a parallel bilayer of BN midway between Ab Bc and Ab Ca stacking (at +2% biaxial strain, sites lettered from the bottom, anions in capitals) was studied in r2SCAN+rVV10 (remark: not checked against measurements), where its energy relative to Ab Bc stacking equals 4.93 meV per unit cell and its interlayer spacing between the facing atomic planes equals 3.337 Å.